First-principles data

Q: What does r2SCAN with spin–orbit coupling give for ZnSnO2 (C2/m, no. 12)?
A: The Seebeck coefficient at zero doping and 900 K with 1/τ(E) ∝ DOS(E) is -1045 μV K⁻¹.